H/Si(110) (1 ML, one H on each top Si), O atom (in Cl2HMoO2; bonded to Mo, and to Si of the surface) of reacted MoO2Cl2 (turned into Cl2HMoO2 (with H from the slab, on Si)), adsorbed at a surface density of 0.80 × 10¹⁴ per cm²
functional: r2SCAN+rVV10
remark: other products may be lower
oxygen–molybdenum bond length: 1.86 Å
length of the O-Si bond to the substrate: 1.67 Å
height z (z = 0 at the top heavy atom of the adsorbate-free surface): 1.3 Å

pristine (001) facet of m-HfO2, O atom (bonded to Mo) of intact adsorbed MoO2Cl2, adsorbed at a surface density of 0.95 × 10¹⁴ per cm²
functional: r2SCAN+rVV10
remark: the surface is metastable, as it has a lower form; partly dissociated, with a bond stretched by over 18%; at best metastable, as a reacted form is lower; a bond of the surface opens
oxygen–molybdenum bond length: 1.67 Å
height z (z = 0 at the top heavy atom of the adsorbate-free surface): 2.6 Å